Computed values

Formula & Symmetry & Case & Method & Remark & Result \\
\hline
MnAl3 & Pm-3m & at 12 GPa & MACE-MPA-0 (machine-learned potential) & without LO-TO splitting & maximum zone-center phonon frequency (no LO-TO splitting) 385 1/cm \\
Li$_{3}$AsO$_{4}$ & #121 & - & PET-OMat-S (machine-learned potential) & - & c$_{44}$ 59.67 GPa; ν$_{VRH}$ 0.235; polycrystalline P-wave velocity 6.351 km/s; polycrystalline transverse sound velocity 3.739 km/s; Debye temperature Θ$_{D}$ from the average sound velocity 557.7 K \\
Zr$_{4}$PdAg & #65 & - & DFT-LDA & - & near-Fermi-level density of states (DOS, window half-width ≈ 0.2 eV) 0.551 states/eV per atom \\
Ba$_{2}$Rh & #164 & with the lattice vectors of Ba$_{2}$Au & GGA-PBEsol & - & lowest zone-center optical phonon frequency (negative if imaginary) 35.88 1/cm; ρ$_{ph}$(300 K) in the ab plane 46.30 micro-ohm cm; phonon-limited resistivity along the c axis at 300 K 49.29 micro-ohm cm; λ$_{e}$-ph 0.306; electron MFP at 300 K 6.074 nm \\
Cu$_{2}$MnSnSSe$_{3}$ & #8 & - & SevenNet-0 (machine-learned potential) & - & atomic volume 23.3 Å^3/atom \\
Ta$_{3}$Mn$_{3}$Ir$_{3}$Al$_{2}$Tl & #44 & -0.75% (001) biaxial strain & GGA-PBEsol & - & atomic volume 14.3 Å^3/atom \\
PtZrF$_{6}$ & #148 & - & r²SCAN & doubtful: the cell's symmetry or starting geometry may have kept it from a lower structure; without LO-TO splitting & maximum zone-center phonon frequency (no LO-TO splitting) 632 1/cm \\
Hf$_{2}$N$_{2}$O & #139 & - & r²SCAN & - & atomic volume 17.3 Å^3/atom \\